Compound	Space group	Case	Theory	Result
Te2Se	R3m, No. 160	+2.4% biaxial strain parallel to (0001), zero out-of-plane strain	PET-OMat-S+D3(BJ) (machine-learned potential)	strain energy per atom 8.975 meV atom⁻¹; mean in-plane normal stress in the tension-positive convention 1.852 GPa
Ge2Si3	Imma, No. 74	-2% biaxial strain parallel to (010)	GGA-PBEsol	strain energy per atom 10.25 meV atom⁻¹; mean in-plane normal stress in the tension-positive convention -3.851 GPa
CsPdO6Br	P312	+1.5% biaxial strain in the (11-20) plane	PET-OMat-S (machine-learned potential)	strain energy per atom 2.256 meV atom⁻¹; mean in-plane normal stress in the tension-positive convention 1.375 GPa
Ga3In3PAs5	R3, No. 146	+1% [0001] uniaxial strain	r²SCAN	strain energy per atom 0.850 meV atom⁻¹; uniaxial stress (tension positive) 1.208 GPa
Sn4Ni3	C2/m, No. 12	uniaxial [100] strain of -3.6%, laterally clamped	GGA-PBEsol	strain energy per atom 15.74 meV atom⁻¹; uniaxial stress (tension positive) -8.269 GPa
Zr4N3	Cmmm, No. 65	+2.4% biaxial strain parallel to (001), zero out-of-plane strain	PET-OMAD-S (machine-learned potential)	strain energy per atom 21.74 meV atom⁻¹; mean in-plane normal stress in the tension-positive convention 10.15 GPa
CuSnSb2	I-42d	+1.5% biaxial strain in the (001) plane, other dimensions held	SevenNet-l3i5 (machine-learned potential)	strain energy per atom 4.036 meV atom⁻¹; mean in-plane normal stress in the tension-positive convention 1.374 GPa
Sn3GeTe4	P2/c, No. 13	-3% [001] uniaxial strain	MACE-MPA-0 (machine-learned potential)	strain energy per atom 3.326 meV atom⁻¹; uniaxial stress (tension positive) -1.087 GPa
RhNiCsCl6	P-31m, No. 162	applied [11-20]–[1-100] shear of +4.5%	MACE-MPA-0 (machine-learned potential)	strain energy per atom 2.372 meV atom⁻¹; shear stress σ_s 0.545 GPa
SnPb2SrTe4	P4/mmm, No. 123	applied [110]–[001] shear of +0.75%	PET-OMat-S (machine-learned potential)	strain energy per atom 0.059 meV atom⁻¹; shear stress σ_s 0.074 GPa
Ba2TiSnO6	P4/mmm	+3.6% shear strain between [001] and [110]	SevenNet-l3i5 (machine-learned potential)	strain energy per atom 5.683 meV atom⁻¹; shear stress σ_s 3.648 GPa
Al6Te2Se3S	P3m1, No. 156	-1% biaxial strain parallel to (0001)	PET-OMAD-S+D3(BJ) (machine-learned potential)	strain energy per atom 1.697 meV atom⁻¹; mean in-plane normal stress in the tension-positive convention -1.102 GPa